Computed values

Compound & Case & Method & Remark & Result \\
\hline
Nb_6 on clean ZrN(100) & most favorable adsorption geometry found, cluster unreacted with the surface & r2SCAN+rVV10 & this method missed its lab check & −E_form per atom of the adsorbed cluster, relative to isolated adatoms (positive = stable) 1.63 eV; single-atom removal energy, referenced to an isolated adatom on the surface 2.37 eV; E_form per atom (vs. bulk metal) 1.25 eV; binding energy per atom relative to free atoms (positive = bound) 5.51 eV; fragmentation energy into adsorbed clusters of 4 and 2 atoms 1.71 eV; fragmentation energy into adsorbed clusters of 3 and 3 atoms 3.27 eV \\
Nb_4 on clean AlN(10-10) & most favorable adsorption geometry found, cluster unreacted with the surface & HSE06+D3(BJ)//r2SCAN+rVV10 & the same calculation in r2SCAN+rVV10 missed its lab check; the flat form isn't level & −E_form per atom of the adsorbed cluster, relative to isolated adatoms (positive = stable) 1.30 eV; binding energy per atom relative to free atoms (positive = bound) 5.13 eV; fragmentation energy into adsorbed clusters of 2 and 2 atoms 2.66 eV \\
a 6-atom Ag cluster on monolayer MoSe2 & lowest form found, unreacted with the surface & HSE06+D3(BJ)//r2SCAN+rVV10 & the same calculation in r2SCAN+rVV10 missed its lab check & −E_form per atom of the adsorbed cluster, relative to isolated adatoms (positive = stable) 1.01 eV; binding energy per atom relative to free atoms (positive = bound) 1.88 eV; fragmentation energy into adsorbed clusters of 4 and 2 atoms 2.02 eV \\
Pt_6 cluster on a 1T-PtSe2 monolayer & most favorable adsorption geometry found, cluster unreacted with the surface & PBEsol & the same calculation in r2SCAN+rVV10 missed its lab check; rests on an intact structure that is metastable against reacting with the surface & −E_form per atom of the adsorbed cluster, relative to isolated adatoms (positive = stable) 1.01 eV; single-atom removal energy, referenced to an isolated adatom on the surface 1.64 eV; E_form per atom (vs. bulk metal) 1.74 eV; fragmentation energy into adsorbed clusters of 4 and 2 atoms 2.44 eV; fragmentation energy into adsorbed clusters of 3 and 3 atoms 2.54 eV \\
a 6-atom Bi cluster on bare Si(100), with buckled dimers (p(2×2)) & lowest form found, unreacted with the surface & PBEsol & the same calculation in r2SCAN+rVV10 missed its lab check & −E_form per atom of the adsorbed cluster, relative to isolated adatoms (positive = stable) 0.65 eV; single-atom removal energy, referenced to an isolated adatom on the surface 1.11 eV; binding energy per atom relative to free atoms (positive = bound) 3.53 eV; fragmentation energy into adsorbed clusters of 4 and 2 atoms -0.30 eV; fragmentation energy into adsorbed clusters of 3 and 3 atoms 0.18 eV \\
2-atom Fe nucleus on a Co(0001) substrate & most favorable adsorption geometry found, cluster unreacted with the surface & RPBE & the same calculation in r2SCAN+rVV10 missed its lab check & −E_form per atom of the adsorbed cluster, relative to isolated adatoms (positive = stable) 0.07 eV; single-atom removal energy, referenced to an isolated adatom on the surface 0.14 eV; E_form per atom (vs. bulk metal) 0.77 eV; binding energy per atom relative to free atoms (positive = bound) 3.50 eV \\
Re_4 cluster on a 1T-HfS2 monolayer & most favorable adsorption geometry found, cluster unreacted with the surface & r2SCAN+rVV10 & this method missed its lab check; rests on an intact structure that is metastable against reacting with the surface & −E_form per atom of the adsorbed cluster, relative to isolated adatoms (positive = stable) 0.73 eV; E_form per atom (vs. bulk metal) 3.38 eV; binding energy per atom relative to free atoms (positive = bound) 4.58 eV; fragmentation energy into adsorbed clusters of 2 and 2 atoms 3.58 eV \\
a 2-atom Nb cluster on W(110), with half a layer of O in threefold hollows (2×1) & lowest form found, including any reaction with the surface & r2SCAN+rVV10 & this method missed its lab check; it reacts with the surface, and a lower structure may well be missing & −E_form per atom of the adsorbed cluster, relative to isolated adatoms (positive = stable) 1.04 eV; E_form per atom (vs. bulk metal) 0.16 eV; binding energy per atom relative to free atoms (positive = bound) 6.60 eV \\